DFT results

Task: estimate the r²SCANh result for orthorhombic LiGaTiO4 (lithium gallium titanium oxide) (Imma, no. 74).
Answer: calculated lowest direct bandgap 3.07 eV, calculated energy gap including spin-orbit interaction 2.94 eV, mass density 4.54 g/cm^3 and ΔE vs. competing phases 61 meV/atom

Task: estimate the r2SCAN meta-GGA result for hexagonal Ni2MnS3 (nickel manganese sulfide) (P6_3/mmc, no. 194).
Answer: calculated lowest direct bandgap 1.22 eV